Calculated properties

When a neutral Se vacancy defect (next to 1 Sb and 2 Ti) in a sheet of TiSbSe₄ (36-atom host supercell) is calculated with r²SCAN, the work function φ is 5.6 eV.